Simulation summary

Q: What does GGA-PBEsol give for the (110) surface of NbPtSi (Pnma, orthorhombic) (9.8 Å film)?
A: The electronic density of states near the Fermi level (within about 0.2 eV) is 0.725 states/eV per atom.

Q: What does TASK give for MgZrNi2 (Amm2, orthorhombic)?
A: The electronic density of states near the Fermi level (within about 0.2 eV) is 0.601 states/eV per atom and the mean Fermi velocity ⟨vF⟩ is 3.581 10⁵ m/s.

Q: What does SOGGA give for a (100) film of BaZn2InSn (about 9 Å thick (on the ordered crystal's own axes)) (remark: doubtful)?
A: The electronic density of states near the Fermi level (within about 0.2 eV) is 0.406 states/eV per atom.

Q: What does r²SCAN give for the (11-20) surface of MnFePdNi (P3m1) (5.1 Å film)?
A: The electronic density of states near the Fermi level (within about 0.2 eV) is 0.686 states/eV per atom, the spin polarisation near the Fermi level is -49.17 % and the maximum site-projected spin moment is 4.274 Bohr magnetons.

Q: What does BLYP give for Pd2Ni6N (Fm-3m, cubic)?
A: The electronic density of states near the Fermi level (within about 0.2 eV) is 1.344 states/eV per atom.

Q: What does r²SCAN give for the (10-11) surface of Nb6Ru7 (R-3m) (8.7 Å film)?
A: The electronic density of states near the Fermi level (within about 0.2 eV) is 0.901 states/eV per atom.

Q: What does HISS give for the (110) surface of Sr3Pd2Ge4 (C2/m) (7.8 Å film)?
A: The electronic density of states near the Fermi level (within about 0.2 eV) is 0.389 states/eV per atom.

Task: estimate the r²SCAN+D3(BJ) result for Ti2NbGe2 (P4/mbm, tetragonal).
Answer: electronic density of states near the Fermi level (within about 0.2 eV) 0.449 states/eV per atom

Q: What does r²SCAN give for the (100) surface of Au6CuIn2 (P42/mnm, tetragonal) (8.8 Å film)?
A: The electronic density of states near the Fermi level (within about 0.2 eV) is 0.362 states/eV per atom.

Q: What does r²SCAN+SOC give for the (010) surface of Mg3LaY2Ir3 (Amm2) (18.8 Å film)?
A: The electronic density of states near the Fermi level (within about 0.2 eV) is 0.435 states/eV per atom.

Task: estimate the optB86b-vdW result for Hf2TiSe6 (P-31m, trigonal).
Answer: electronic density of states near the Fermi level (within about 0.2 eV) 0.133 states/eV per atom

Task: estimate the GGA-PBEsol result for the (001) surface of MgGaAs (C2, monoclinic) (7.5 Å film).
Answer: electronic density of states near the Fermi level (within about 0.2 eV) 0.063 states/eV per atom